* GeSnPCl (#160): PBEsol elastic constant C33 66.46 GPa, elastic constant C44 32.96 GPa
* TiP-type ZrAs: PBEsol elastic constant C33 216.6 GPa, elastic constant C44 120.5 GPa, Poisson's ratio (Hill average) 0.271, longitudinal speed of sound in a polycrystal 5.680 km/s, transverse speed of sound in a polycrystal 3.185 km/s, elastic Debye temperature 389.3 K
* ScPO4 (#82): PBEsol elastic constant C33 74.82 GPa, elastic constant C44 17.31 GPa, Poisson's ratio (Hill average) 0.384, longitudinal speed of sound in a polycrystal 6.610 km/s, transverse speed of sound in a polycrystal 2.866 km/s, elastic Debye temperature 345.6 K
* BN (#187): LDA elastic constant C33 31.69 GPa, elastic constant C44 6.44 GPa